{"compound": "fluorinated anatase TiO₂(101), with 5.2 terminal F and 5.2 bridging F per nm²", "system": "surface F atom (bonded to Si of the adsorbate; 1.3 Å above the adsorbate-free surface's top heavy atom) beside reacted SiH2I2 (split into FH2ISi (with F from the slab, with no bond to the surface) and I (on Ti)), adsorbate coverage of 0.86 per nm²", "method": "r2SCAN+rVV10", "remark": "other products may be lower", "surface–adsorbate F–Si bond length [Å]": 1.59}
{"compound": "amorphous SiO₂ with a surface OH density of 4.1 nm⁻²", "system": "F atom (bonded to Si of the surface) of adsorbed atomic F, adsorbate coverage of 0.69 per nm²", "method": "r2SCAN+rVV10", "remark": "one small patch, and a learned potential made the glass; the surface is metastable, as it has a lower form; a bond of the surface opens", "F–Si bond length to the surface [Å]": 1.59, "perpendicular height above the outermost heavy atom of the adsorbate-free substrate [Å]": 0.4}
{"compound": "4H-SiC", "system": "F(C)-Sc(Si) complex, 4H polytype, -1 charge state, C1 symmetry", "method": "PBEsol at r2SCAN's lattice", "F–Si bond length at the defect [Å]": 1.640}